Computed values

Q: What does r2SCAN give for sodium diffusion by exchange with a vacancy in tantalum diboride (space group No. 191) (Ta-site substitutional–vacancy pair, vacancy also on the Ta site) (remark: a structure wasn't relaxed in its final electronic state)?
A: The sodium Bader net charge in the minimum-energy state is 0.79 e, the magnetic moment of Na in the lowest-energy state is 0 μB, the relaxation volume Ω_rel of the lowest-energy state is -3.9 Å^3, the shortest Na–B interatomic distance in the most stable configuration is 2.43 Å and the shortest Na–Ta interatomic distance in the most stable configuration is 3.09 Å.

Q: What does r2SCAN give for an excess Na atom in non-crystalline W₆₄B₂₀N₁₆ (relaxed from the largest voids, site-averaged) (remark: a learned potential made the glass)?
A: The net Bader charge on Na in the relaxed resting position is 0.77 e, the Na Bader volume at the local minimum is 6.0 Å^3, the local moment on the Na atom at its resting site is 0 μB and the d_min(Na–X) at rest, X = any neighbouring atom is 2.12 Å.

Task: estimate the r2SCAN result for sodium diffusion by exchange with a vacancy in Ru₂Al₃ (space group No. 139) (Ru-site substitutional–vacancy pair, vacancy also on the Ru site).
Answer: Bader charge on Na at the saddle point 0.73 e, Na magnetic moment at the saddle point 0 μB, saddle-point relaxation volume 13.0 Å^3, closest Na-Al contact in the saddle-point configuration 2.65 Å and closest Na-Ru contact in the saddle-point configuration 2.99 Å